DFT-r2SCAN gives hexagonal Hf4AsN4Te in P-6m2, No. 187 a density ρ of 10.27 g/cm^3, an E_coh of 6.56 eV per atom and a N(EF) of 0.16 per eV per atom.